Calculated properties

When I bound to the N vacancy in tantalum nitride (space group P-6m2) (I next to 6 Ta and 8 N) is calculated with r2SCAN+rVV10 on rescaled r2SCAN geometries (remark: not checked against measurements; the small cell strains the interstitial, raising its energy; the small cell strains the trapped impurity, raising its energy), the Eb of interstitial I to the vacancy (no ZPE, Eb > 0 for attraction) is 8.54 eV and the energy released when the vacancy captures an interstitial I atom (positive if exothermic, with r²SCAN zero-point correction) is 8.53 eV.